Computed values

amorphous Al2O3 with 7.2 OH/nm², reaction O-H* + MoO2Cl2 → O-MoO2Cl* + HCl at a full inhibitor layer of trichloro(propyl)silane (bound by Si(nPr)Cl3 + H* → SiC3H7Cl2* + HCl; 2.7 per nm²), less one molecule per cell,, 1.11 nm² cell | r²SCAN+rVV10 (remark: one patch of a glass that a learned potential made; the slab has a lower form) | Bader atomic charge of the H atom taking part in the reaction, at the transition state 0.61 e | Bader atomic charge of the Mo atom taking part in the reaction, at the transition state 2.57 e | Bader atomic charge of the Cl atom taking part in the reaction, at the transition state -0.67 e
hydrogen transfer from adsorbed Mo(OH) to the Si-terminated (10-11) surface of hexagonal MoSi2 to form adsorbed MoO | r²SCAN+rVV10//rev-vdW-DF2 (remark: this method puts whole depositions too far uphill) | ΔE of reaction with adsorbates at infinite separation -0.30 eV
wurtzite AlN [P6_3mc], V_{Al} center, charge -1, spin 1, about Cs symmetry, nucleus: N with 4 Al at 1.88 to 1.90 Å, 2.91 Å from the atom with the most spin, mean of 2 alike | HSE | ¹⁴N principal hyperfine coupling constant (smallest in magnitude) 0.66 MHz | ¹⁴N HFC principal value Aii (second largest in magnitude) 0.67 MHz | largest-magnitude principal component of the nitrogen-14 hyperfine interaction 3.82 MHz | core-polarization contribution to the ¹⁴N isotropic hyperfine coupling constant -0.96 MHz
wurtzite GaN doped with 8.33% Gd on the cation sites, (0001) film at 0% biaxial strain, one quasi-random Ga44Gd4N48 cell, single domain | r²SCAN+rVV10 | clamped-ion piezoelectric coefficient e33 -0.88 C/m2 | relaxed-ion minus clamped-ion piezoelectric constant e33 1.93 C/m2 | clamped-ion C33 423 GPa